Computed values

| Formula | Symmetry | Case | Theory | Remark | Result |
|---|---|---|---|---|---|
| NiAl(110) (clean surface) | - | C atom (bonded to 3 H and N; one of 6 alike) of intact adsorbed HfCp(NMe2)3, at a coverage of 1.08/nm² | r²SCAN ΔSCF on r²SCAN+rVV10 geometries | not checked against measurements; the hole is probably overscreened in this small cell | ΔBE(C 1s) vs. C bonded to 3 H and N in HfCp(NMe2)3(g) (adsorbate-free surface work function added) -0.14 eV; final-state (screening) part of the C 1s shift (relative to C bonded to 3 H and N in gaseous HfCp(NMe2)3, after adding the adsorbate-free surface's work function) -1.86 eV |
| silicon-doped tetragonal-phase ZrO₂ (P42/nmc), doping level 12.5% of cation sites | - | 0 GPa, Zr₂₈Si₄O₆₄ quasirandom supercell, single configuration | r²SCAN | not checked against measurements; the tetragonal cell is distorted, and is tetragonal only on average | minimum pseudocubic lattice parameter 5.049 Å; middle pseudocubic lattice parameter 5.059 Å; longest pseudocubic lattice constant 5.268 Å |
| amorphous InGaZnO4 (cooled at 3 K/ps) | - | Zn atom (bonded to 4 O at 1.97 to 2.03 Å), defect-free, quenched sample 5 | HSE06 on r²SCAN geometries | such values missed their lab check; a learned potential made the glass | ⁶⁷Zn quadrupolar coupling constant C_Q 28.2 MHz |
| alpha-gallium(III) oxide | - | N interstitial (Nᵢ) | r²SCAN | - | Bader charge on N for defect charge state q = +5 0.92 e; Bader charge on N for defect charge state q = +3 0.39 e; Bader charge on N for defect charge state q = +1 -0.20 e; Bader charge on N for defect charge state q = 0 -0.63 e; Bader charge on N for defect charge state q = -1 -0.94 e |
| reaction NbCp2* → Nb(Cp)* + (Cp)* on Si-terminated NbSi2(10-12) | - | - | r²SCAN+rVV10//rev-vdW-DF2 | this method puts whole depositions too far uphill | reaction energy relative to isolated adsorbed species, without coadsorbate interactions -1.13 eV |
| isolated system of one neutral cesium atom and one neutral lanthanum atom | - | lowest-energy state found, separate α and β spatial orbitals | scalar-relativistic LDA | unlike r2SCAN's | excess of α over β electrons at an interatomic distance of 0.35 Å 2; excess of α over β electrons at an interatomic distance of 0.45 Å 0.00; excess of α over β electrons at an interatomic distance of 0.7 Å 2; excess of α over β electrons at an interatomic distance of 0.8 Å 2; excess of α over β electrons at an interatomic distance of 1.3 Å 2; excess of α over β electrons at an interatomic distance of 1.4 Å 0.00 |
| otherwise passivated Si(001)-(2×1):Cl surface | - | reaction Si(SiH3)4(g) → Si(SiH3)3* + SiH3* (dissociative adsorption) at the two atoms of one dimer (bare Si and bare Si), in-plane supercell area of 2.36 nm² | r²SCAN+rVV10 | - | length of the new Si-Si bond in the product (shorter of two) 2.36 Å; length of the new Si-Si bond in the product (longer of two) 2.37 Å |
| TS geometry for migration of atomic carbon into the IrSi(011) surface terminated by Si | - | axes b < a < c, 1.3 C atoms/nm², between its most stable site on the surface and that up to 2.15 Å deep | rev-vdW-DF2 | - | vibrational wavenumber of C in the frozen host (lower of two modes normal to the path) 451 cm⁻¹; higher of the two C vibrational frequencies perpendicular to the path (host atoms fixed) 613 cm⁻¹ |
| clean (110) surface of tungsten | - | reaction MoF6 → MoF5* + F* at a full inhibitor layer of acetic acid (bound by AcOH → C2H3O2* + ½ H2; 7.4 per nm²), A = 1.48 nm² per cell | r²SCAN+rVV10 | the inhibitors move aside, over an unknown barrier | reacting Mo–F bond distance at the saddle point 1.97 Å; reacting F–W bond distance at the saddle point 2.84 Å |
| α-quartz germania | - | C interstitial (Cᵢ) | HSE | a lower state may be missing; the host's gap may be too narrow; this method missed its lab check | (+2/0) defect level above the top of the valence band 2.85 eV; (+2/0) defect level below the bottom of the conduction band 2.99 eV |
| Cl-substituted a-HfO₂, 6.7 of the initial 6.7 OH per nm² exchanged for Cl | - | reaction OH(surface) + 1/2 Cl2(g) → Cl(surface) + 1/2 O2(g) + 1/2 H2(g), surface area of 1.20 nm² per cell | RPBE//r²SCAN+rVV10 | not checked against measurements; a rebuilt layer, which a real surface needn't reach; one patch of a glass that a learned potential made | mean energy of reaction for building up this coverage from zero 1.41 eV |
| alpha-Al2O3 | R-3c | C on O's site, charge +1, spin 1/2, about C1 symmetry, nucleus: Al with 6 O at 1.83 to 1.97 Å, 2.92 Å from the atom with the most spin | DD-PBE0 on HSE06 geometries | this charge is never the stable one; the isotropic part lacks core polarization | isotropic ²⁷Al HFCC 15.0 MHz; ²⁷Al anisotropic hyperfine constant b (A∥ = a + 2b) 1.52 MHz |
| the aqueous equilibrium [WO2(OH)2(H2O)2] + H4SiO4 ⇌ [WO2(H3SiO4)(OH)(H2O)2] + H2O | - | ligand, in any protonation state: silicate | ωB97M-V/SMD//B3LYP-D4 with no outer waters | not checked against measurements, and ωB97M-V/SMD's mean absolute error on binding constants is 8.1 log units | decimal logarithm of the equilibrium constant K at 25 °C 1.7; standard Gibbs free energy of reaction at 25 °C -9.8 kJ/mol |
| LaF3(0001) | - | ligand transfer F* + SiHCl(CH3)2 → Cl* + SiHF(CH3)2, which hands Cl to a top La atom (originally bonded to 9 F), 1.33 nm² cell | r²SCAN+rVV10 | not checked against measurements; includes a rearrangement after desorption | desorption energy (E_des) of the gas-phase product -0.20 eV |
| amorphous oxide of In and Ga in the atomic ratio 2:1 | - | In atom (bonded to 6 O; 3.72 Å from the defect) at an O vacancy (charge 0; the missing O was bonded to 1 In and 2 Ga; nearest metals Ga at 2.0 Å, In at 2.1 Å, Ga at 2.3 Å, In at 2.4 Å and In at 3.2 Å) | LAK on r²SCAN geometries | such values missed their lab check, which had only other elements; a learned potential made the glass | ¹¹⁵In nuclear quadrupole coupling constant (C_Q) -359 MHz |
| additional Cl atom in a-Ta₄N₅ | - | averaged over cells, tunneling neglected | PBEsol + harmonic transition-state theory on rescaled r²SCAN geometries and vibrations | not checked against measurements; a most stable site has a host atom moved to another place, and a lower one may have been missed; the glass itself settled at a site, which makes this unsure; an unconverged hop may be higher; leaves out a cell with no converged saddle; for H in metallic glasses such barriers are mostly above the measured ones; a learned potential made the glass; may be off by several orders of magnitude | decadic logarithm of the 25 °C diffusion constant in m²/s -61.8; decadic logarithm of the 100 °C diffusion constant in m²/s -50.8; decadic logarithm of the 400 °C diffusion constant in m²/s -31.1 |
| amorphous oxide with a metal composition of In:Ga:Zn = 10:1:1 | - | O atom (bonded to 3 In; 2.76 Å from the defect) at interstitial H (charge -1; as a hydroxyl; nearest metals In at 2.4 Å, In at 2.5 Å, In at 2.6 Å, In at 2.7 Å and In at 2.9 Å) | r²SCAN | not checked against measurements; a learned potential made the glass; the structure isn't a minimum in HSE06; it may ionize in a larger cell; metals trap two of the electrons, and in HSE06 such forms are almost never as stable as charge +1; includes a lasting rearrangement of the glass; without the cell's charged background, about 0.2 eV higher per unit of positive charge; with the core hole its sign may differ | initial-state contribution to the O 1s binding energy shift from the average over O atoms in the defect-free film 0.06 eV; initial-state contribution to the O 1s binding energy shift, referenced to the same atom with no defect present 0.22 eV |
| reaction [VO₂(OH)₂]⁻ + C₂H₅NO₂ ⇌ [VO₂(C₂H₄NO₂)(OH)]⁻ + H₂O in aqueous solution | - | ligand, in any protonation state: glycinate | PBE0-D3(BJ)/SMD//B3LYP-D4 with 12 explicit outer waters | not checked against measurements, and ωB97M-V/SMD's mean absolute error on binding constants is 1.8 log units | decimal logarithm of the equilibrium constant K at 25 °C -3.2 |
| monoclinic zirconium dioxide | P2₁/c | Hf incorporated on the Zr sublattice (Hf_Zr), energetically preferred configuration in each charge state | r²SCAN | not checked against measurements | relaxation volume in charge state 0 -0.8 Å^3; slope of the defect formation energy versus biaxial strain in the (001) plane (tensile positive) for charge state 0 14 meV/%; formation energy change per unit tensile strain under [100] uniaxial stress, defect charge 0 4 meV/% |
| third intermediate in the aqueous cleavage of the Si-N bond of Si(SiH3)(NH2)2-NHSiH3 (a cluster model of silicon-rich nitride) by acid hydrolysis with H3O⁺ | - | 3 further explicit waters, etchant at 1 mol/L, associative path; at this point: adduct | ωB97M-V/SMD//B3LYP-D4 | - | Wiberg bond index of the Si–N bond to the leaving group 0.40; IAO net charge q(Si) of the central atom 1.38 e; IAO-derived partial atomic charge on the N being displaced -0.93 e; WBI of the newly formed Si–O bond 0.74 |
| removal of PH₃ from gaseous Mo(CO)(PH₃) to leave Mo(CO) | - | - | r²SCAN-D4//ωB97X-D3(BJ) | not checked against measurements; a ground state's spin is unsure; the neutral has a lower form | BDE at 0 K 1.15 eV |
| Ir(111) bearing 8.8 terrace F per nm² | - | etch step *IrF4 + *F → IrF5(g) (the Ir is an adatom, and takes F from the terrace), surface area of 1.02 nm² per cell | r²SCAN+rVV10 | its electronic state is in doubt | r(Ir-F) at the TS, bond formed 2.47 Å; r‡(Ir-F), shorter of two cleaved bonds 2.03 Å; Ir–F distance at the saddle point, longer of two bonds broken by the reaction 3.60 Å; lower bound on the magnitude of the transition-state imaginary frequency 144 cm⁻¹ |
| bare α-MoO3(010) | - | ligand transfer O* + BBr3 → O-BBr2* + Br*, which hands Br to a top Mo atom (originally bonded to 6 O), 1.29 nm² cell | r²SCAN+rVV10 | not checked against measurements; a higher saddle may lie on the way; its electronic state is in doubt; the slab may be too thin | energy barrier from the adsorbed state 0.46 eV; highest overall barrier between any state and a later state on the energy profile 0.46 eV |
| vanadium aluminum carbide (V₂AlC) | P6₃/mmc | Cu incorporated on the C sublattice (Cu_C) | r²SCAN | - | local magnetic moment on Cu 0.0 Bohr magnetons; Ω_rel 12.9 Å^3; shortest copper-vanadium distance 2.22 Å |